Computed values

Q: What does r²SCAN give for a complex of sulfur on the oxygen site and calcium on the hafnium site in monoclinic hafnium oxide [P2₁/c, No. 14] (charge 0, on the O site with 3 Hf at 2.04 to 2.14 Å) (remark: such values missed their lab check)?
A: The initial-state O 1s binding-energy shift from the perfect crystal (one atom 3.3 Å from the defect's centre, the lower in value of 2 sorts there) is -0.25 eV, the initial-state O 1s binding-energy shift from the perfect crystal (one atom 3.3 Å from the defect's centre, the higher in value of 2 sorts there) is 0.28 eV, the initial-state O 1s binding-energy shift from the perfect crystal (one atom 3.4 Å from the defect's centre) is -0.02 eV, the initial-state O 1s binding-energy shift from the perfect crystal (one atom 3.7 Å from the defect's centre) is -0.40 eV, the initial-state O 1s binding-energy shift from the perfect crystal (one atom 3.8 Å from the defect's centre) is -0.08 eV and the initial-state O 1s binding-energy shift from the perfect crystal (one atom 4.7 Å from the defect's centre) is 0.36 eV.

Q: What does r²SCAN give for a complex of yttrium on the zirconium site and titanium on the zirconium site in monoclinic zirconia [P2₁/c, No. 14] (charge -1) (remark: such values missed their lab check)?
A: The initial-state O 1s binding-energy shift from the perfect crystal (one atom 0.7 Å from the defect's centre) is 0.07 eV, the initial-state O 1s binding-energy shift from the perfect crystal (one atom 2.3 Å from the defect's centre) is 0.02 eV, the initial-state O 1s binding-energy shift from the perfect crystal (one atom 2.4 Å from the defect's centre) is 0.09 eV, the initial-state O 1s binding-energy shift from the perfect crystal (one atom 2.5 Å from the defect's centre) is -0.34 eV, the initial-state O 1s binding-energy shift from the perfect crystal (one atom 3.0 Å from the defect's centre, the lower in value of 2 sorts there) is -0.51 eV and the initial-state O 1s binding-energy shift from the perfect crystal (one atom 3.0 Å from the defect's centre, the higher in value of 2 sorts there) is -0.25 eV.

Q: What does r²SCAN give for W on Hf's site next to a vacancy of Zr in HfZrO4 [Pc] (polar orthorhombic phase, Hf and Zr in alternate (001) planes, charge 0) (remark: such values missed their lab check)?
A: The initial-state O 1s binding-energy shift from the perfect crystal (one atom 4.0 Å from the defect's centre) is -0.65 eV and the initial-state O 1s binding-energy shift from the perfect crystal (one atom 4.2 Å from the defect's centre) is -0.69 eV.

Task: estimate the r²SCAN result for a complex of silicon on the yttrium site and fluorine on the oxygen site in cubic yttrium oxide (charge +2, on the Y site with 6 O at 2.25 to 2.33 Å) (remark: such values missed their lab check).
Answer: initial-state O 1s binding-energy shift from the perfect crystal (mean over 2 atoms 3.6 Å from the defect's centre, the higher in value of 2 sorts there) 0.54 eV, initial-state O 1s binding-energy shift from the perfect crystal (one atom 4.0 Å from the defect's centre) 0.48 eV, initial-state O 1s binding-energy shift from the perfect crystal (one atom 4.2 Å from the defect's centre) 0.48 eV and initial-state O 1s binding-energy shift from the perfect crystal (one atom 4.3 Å from the defect's centre) 0.55 eV